At the ωB97X-D3(BJ) level, the protonolysis reaction HfF4(g) + CH3SH(g) → Hf(CH3S)F3(g) + HF(g) shows a r(Hf–F) of the reacting bond in the first reactant of 1.90 Å, a Hf-F Mayer BO (reacting bond, reactant 1) of 0.98, a Hirshfeld stockholder charge of the first reactant's hafnium atom of 1.07 e, a d(H–S) of the reacting bond in the second reactant of 1.34 Å and a Mayer bond order of the reacting H-S bond in the second reactant of 0.98.